At the HSE06 level, near-interfacial oxygen vacancy in the GeO2/Ge(001) system (2.5 Å into the amorphous GeO2 from interface 2, at a site bonded to 2 Ge) (remark: one site in one model; one charge is only metastable; not converged with the cell's size; this method missed its lab check) shows a trap energy E_T − E_V for the +1/0 transition, with respect to the a-GeO2 valence band of 2.57 eV and a trap level (+1/0) below E_C of a-GeO2 of 2.62 eV.